First-principles data

With r²SCAN ΔSCF on r²SCAN+rVV10 geometries, we obtain for a surface O atom (bonded to H and Si, and to Hf of the adsorbate; donating an H bond to O; 1.3 Å below the adsorbate-free surface's top heavy atom; one of 2 alike) beside intact adsorbed HfCl4 on am-SiO2 with a surface OH concentration of 4.1 per nm² (surface coverage 0.69 nm⁻²) (remark: its lab check passed, but had no case like this; one small patch, and a learned potential made the glass; the surface is metastable, as it has a lower form) an O 1s BE (vs. E_vac of the adsorbate-free surface, one-point calibration to experiment) of 539.11 eV, an O 1s binding energy shift relative to the substrate peak of 0.90 eV, an initial-state term of ΔEB(O 1s) relative to the substrate line of 0.89 eV and an O 1s final-state shift vs. the substrate line of 0.01 eV. Calculations on an O atom (in ClMoO2; bonded to Mo, and to Hf of the surface) of reacted MoO2Cl2 (split into ClMoO2 (on Hf and O) and Cl (on Hf)) on HfO2(001) (monoclinic, clean surface) (surface coverage 0.95 nm⁻²) with r²SCAN ΔSCF on r²SCAN+rVV10 geometries (remark: its lab check passed, but had no case like this; the surface is metastable, as it has a lower form; other products may be lower) yield an O 1s BE (vs. E_vac of the adsorbate-free surface, one-point calibration to experiment) of 536.27 eV, an O 1s binding energy shift relative to the substrate peak of 0.22 eV, an initial-state term of ΔEB(O 1s) relative to the substrate line of 0.33 eV and an O 1s final-state shift vs. the substrate line of -0.11 eV. Calculations on a surface O atom (bonded to Al, and to N of the adsorbate; 0.6 Å below the adsorbate-free surface's top heavy atom) beside reacted NH (turned into NH2 (with H from the slab, on O)) on am-Al2O3 with a surface OH concentration of 7.2 per nm² (surface coverage 0.90 nm⁻²) with HSE06 ΔSCF on r²SCAN+rVV10 geometries (remark: one small patch, and a learned potential made the glass; the surface is metastable, as it has a lower form; other products may be lower) yield an O 1s BE (vs. E_vac of the adsorbate-free surface, one-point calibration to experiment) of 536.88 eV and an O 1s binding energy shift relative to the substrate peak of 0.89 eV.